Q: What does DFT-LDA give for Mg4TeSe3 (R3m) (-3% biaxial strain in the (0001) plane, other dimensions held)?
A: The effective mass of electrons is 0.17 m_e.

Q: What does GGA-PBEsol give for K3LaCl6 (Fm-3m)?
A: The effective mass of electrons is 0.51 m_e.

Task: estimate the DFT-LDA result for ordered Si0.25Ge0.75O2 (#71) ((001) plane strained biaxially by -3%).
Answer: effective mass of electrons 0.35 m_e

Q: What does vdW-DF-C09 give for ordered MoSe1.5Te0.5 (#156) (under uniaxial strain of +1% in the [11-20] direction) (remark: doubtful)?
A: The effective mass of electrons is 0.57 m_e.

Task: estimate the optB88-vdW+U result for AgCuHgI4 (#16) (remark: doubtful).
Answer: effective mass of electrons 0.20 m_e

Q: What does GFN1-xTB (tight binding) give for ordered W0.25Mo0.75Se2 (#25) ((010) plane strained biaxially by -0.75%) (remark: doubtful: it relaxed to a cell whose proportions differ from the given one's by over 8%)?
A: The effective mass of electrons is 0.83 m_e.

Task: estimate the r²SCAN+rVV10 result for ordered Sc0.5Ga0.5N (#166).
Answer: effective mass of electrons 0.52 m_e

Task: estimate the GGA-PBE result for LaSc2S4Br (P4/mmm).
Answer: effective mass of electrons 0.73 m_e

Q: What does GGA-PBE give for SrPbGeO4 (#19) (remark: doubtful: the k-points may have missed a band edge, or a crossing of bands)?
A: The effective mass of electrons is 0.88 m_e.

Q: What does GGA-PBE give for Lu2CaS4 (#227)?
A: The effective mass of electrons is 0.50 m_e.

Task: estimate the GGA-PBEsol result for CdMnSSe (Cm).
Answer: effective mass of electrons 0.21 m_e

Experiment gives SiC (P63mc) an electron mass of 0.61 m_e (6H).
Q: What does GGA-PBE give for 6H-SiC (P63mc)?
A: The effective mass of electrons is 0.50 m_e.

Task: estimate the GGA-PBEsol result for SnSi6C7 (#160) ((0001) plane strained biaxially by -1%).
Answer: effective mass of electrons 0.39 m_e

Q: What does GGA-PBEsol give for Zn2Al2O5 (#194) (under an applied pressure of 4 GPa)?
A: The effective mass of electrons is 0.31 m_e.

Q: What does r²SCAN+D3(BJ) give for LaYAl2O6 (I-42m) (+2% biaxial strain in the (100) plane)?
A: The effective mass of electrons is 0.64 m_e.

Q: What does r²SCAN+D3(BJ)-ATM give for GeSi5N8 (I-4)?
A: The effective mass of electrons is 0.67 m_e.

Task: estimate the r2SCAN meta-GGA result for MgZn4O5 (C2/m).
Answer: effective mass of electrons 0.25 m_e

Task: estimate the RPBE result for RbAgS (#129).
Answer: effective mass of electrons 0.21 m_e

Task: estimate the GGA-PBEsol result for PZT 50/50 (#44) (sheared by +2.25% between the [001] and [010] axes).
Answer: effective mass of electrons 0.93 m_e

Task: estimate the GGA-PBEsol result for BaCdN2C2S2Cl2 (#6).
Answer: effective mass of electrons 0.71 m_e

Q: What does GGA-PBE give for Mg4ZrSnSi2N8 (#1)?
A: The effective mass of electrons is 0.35 m_e.

Task: estimate the PBE+D3(BJ) result for ordered W0.75Mo0.25S2 (#25) ((010) plane strained biaxially by +0.8%) (remark: doubtful).
Answer: effective mass of electrons 0.63 m_e

Q: What does SCAN give for Mg4HfSiO8 (#216)?
A: The effective mass of electrons is 0.39 m_e.

Task: estimate the GGA-PBEsol result for InAlO3 (#161) ((0001) plane strained biaxially by -1%).
Answer: effective mass of electrons 0.29 m_e

Q: What does DFT-LDA give for GeY2Sb2Te7 (#156) (at the lattice parameters of GeBi2Sb2Te7)?
A: The effective mass of electrons is 0.36 m_e.

Task: estimate the GGA-PBE result for baddeleyite-type hafnium oxide ((010) plane strained biaxially by +0.5%).
Answer: effective mass of electrons 1.44 m_e

Task: estimate the PBE+D2 result for MoSTe (#160) (under an applied pressure of 1 GPa).
Answer: effective mass of electrons 0.60 m_e

Task: estimate the BLYP result for YZnGaO4 (R3m) (+1.6% biaxial strain in the (10-10) plane).
Answer: effective mass of electrons 0.35 m_e

Q: What does r2SCAN meta-GGA give for MgCd2Se3 (#4) (under uniaxial strain of +0.5% in the [010] direction)?
A: The effective mass of electrons is 0.15 m_e.

Q: What does RPBE give for ordered Sn0.1Si0.4Ge0.5 (#44) (remark: doubtful)?
A: The effective mass of electrons is 0.27 m_e.

Task: estimate the GGA-PBEsol result for BaAg2ZrTe4 (#35).
Answer: effective mass of electrons 0.46 m_e

Q: What does PBE+D3(BJ) give for SnZnO2 (#99) (remark: doubtful)?
A: The effective mass of electrons is 0.32 m_e.